Simulation summary

Crystal & Symmetry & Method & Remark & Surface formation energy [J m-2] \\
\hline
Sn2GaTa5(111) slab & I4/mcm, No. 140 & DFT (r2SCAN) & perhaps lowered by a distortion & 2.0 \\